Computed values

compound & case & theory & remark & nuclear quadrupole coupling constant C_Q of ¹⁷O [MHz] & quadrupole asymmetry parameter η \\
\hline
amorphous InGaZnO4 of low density (4.75 g/cm³) & O atom (bonded to 1 In, 1 Ga and 1 Zn; to 1 In, 1 Ga and 2 Zn without the defect; 2.56 Å from the defect) at an O vacancy (charge 0; the missing O was bonded to 1 In, 1 Ga and 1 Zn; nearest metals In at 1.6 Å, Ga at 1.7 Å, Zn at 1.8 Å, In at 3.7 Å and Zn at 4.0 Å) & r²SCAN & such values missed their lab check; a learned potential made the glass; the sign means little, as η is near 1 & -4.74 & 0.94 \\